DFT results

beta-Si3N4, As substitutional on N (AsN), at the N site with 3 Si neighbors (average distance 1.74 Å), spin moment 0 μB in the -2 charge state and 1 μB in the -3 charge state by HISS (remark: it has rearranged away from the named sites; one charge is never the lowest (negative U); such values missed their lab check) -> vertical photoionisation energy for electron release from charge state -3 1.75 eV, vertical emission energy for radiative hole capture at charge state -3 4.87 eV
zinc-blende SiGe in F-43m, Pd on Si's site, an ordered alloy, net spin 1 μB at charge -1 and 0 μB at charge -2 by DD-r²SCAN (remark: the spin is unsure; such values missed their lab check) -> vertical photoionisation energy for electron release from charge state -2 0.20 eV, vertical emission energy for radiative hole capture at charge state -2 0.90 eV
m-HfO2, C at an interstitial site (C(i)), spin magnetic moments of 1 and 0 μB in charge states -3 and -4, respectively, metastable in charge state -4 by HISS (remark: one charge is never the lowest (negative U); the same atoms are lower as another defect; such values missed their lab check) -> vertical photoionisation energy for electron release from charge state -4 3.07 eV
indium gallium zinc oxide (InGaZnO4) in P2/m, N substitutional on O (NO), ordered-cation cell, O site, neighbours 3 In + 1 Zn, d_avg = 2.12 Å, M = 1 μB (q = +4), M = 2 μB (q = +3), metastable at q = +3 by HISS (remark: it has rearranged away from the named sites; one charge is never the lowest (negative U); an unsure charge correction; such values missed their lab check) -> vertical photoionisation energy for electron release from charge state +3 2.11 eV, vertical emission energy for radiative hole capture at charge state +3 1.93 eV
Si, Sb–Cl defect pair (Sb(Si)–Cl(i)), total spin moment of 0 μB in the +2 charge state and 1 μB in the +1 charge state by DFT (r2SCAN) (remark: one charge is never the lowest (negative U); the pair isn't bound at some charges; such energies were too low in their lab check) -> vertical photoionisation energy for electron release from charge state +1 0.58 eV, vertical emission energy for radiative hole capture at charge state +1 0.20 eV
hexagonal La2O3 in P-3m1, La vacancy (VLa), spin magnetic moments of 1 and 0 μB in charge states 0 and -1, respectively, metastable in charge state -1 by DFT (r2SCAN) (remark: the same atoms are lower as another defect; the host also self-traps holes; such energies were too low in their lab check) -> vertical hole photoionization energy of the defect in charge state 0 1.68 eV
baddeleyite (ZrO2), W substitutional on Zr (WZr), total spin moment of 2 μB in the 0 charge state and 3 μB in the -1 charge state by DD-r²SCAN (remark: such values missed their lab check) -> vertical photoionisation energy for electron release from charge state -1 2.22 eV
sapphire (Al2O3), Os substitutional on Al (OsAl), spin magnetic moments of 1 and 2 μB in charge states -4 and -5, respectively, metastable in charge state -4 by DFT (r2SCAN) (remark: one charge is never the lowest (negative U); the same atoms are lower as another defect; an unsure charge correction; such energies were too low in their lab check) -> vertical photoionisation energy for electron release from charge state -5 3.03 eV, vertical emission energy for radiative hole capture at charge state -5 4.12 eV
HfZrO4 in Pc, interstitial H, net spin 0 μB at charge +1 and 1 μB at charge 0 by HISS (remark: one charge is never the lowest (negative U); such values missed their lab check) -> vertical photoionisation energy for electron release from charge state 0 1.71 eV
β-Ga2O3, oxygen divacancy (VO–VO), on O bonded to 3 Ga at 1.91 Å on average and O bonded to 3 Ga at 1.87 Å on average, magnetization 0 μB per cell at charge +2 and 1 μB per cell at charge +1 by DD-r²SCAN (remark: one charge is never the lowest (negative U); such values missed their lab check) -> vertical photoionisation energy for electron release from charge state +1 2.70 eV
quartz (SiO2) in P3221, Ga–H defect pair (Ga(Si)–H(i)), total spin moment of 0 μB in the 0 charge state and 1 μB in the -1 charge state by HISS (remark: it has rearranged away from the named sites; one charge is never the lowest (negative U); such values missed their lab check) -> vertical photoionisation energy for electron release from charge state -1 3.80 eV, vertical emission energy for radiative hole capture at charge state -1 5.17 eV
aluminum nitride (AlN), N antisite on the Al site (NAl), total spin moment of 1 μB in the -1 charge state and 2 μB in the -2 charge state by DFT (r2SCAN) (remark: such energies were too low in their lab check) -> vertical photoionisation energy for electron release from charge state -2 3.32 eV, vertical emission energy for radiative hole capture at charge state -2 1.59 eV